crystal  space group  case  functional  result
Ag<sub>3</sub>NaTe<sub>2</sub>  P-3m1, No. 164  -  HSEsol  calculated smallest direct band-gap energy E<sub>g</sub>,dir 2.20 eV; ρ 5.34 g/cm³; decomposition energy ΔE<sub>d</sub> (compound minus competing phases) 121 meV/atom
AlGaGd  P-6m2, No. 187  compare: mixture  PBEsol against the same mixture  energy above the competing phase assemblage at the GGA-PBEsol level 18 meV/atom